Simulation summary

crystal, space group, theory, remark, mixing energy relative to VS2 and GeS2 in the P42/mnm structure [meV per atom]
V3GeS8, Immm, DFT (r2SCAN), doubtful: the cell and its end members may not have kept one structure, -49.04
VGeS4, I4_1md, DFT-PBEsol, doubtful: the cell and its end members may not have kept one structure, -8.098
VGe3S8, Immm, DFT-PBEsol, not the ground state; doubtful: the cell and its end members may not have kept one structure, -4.340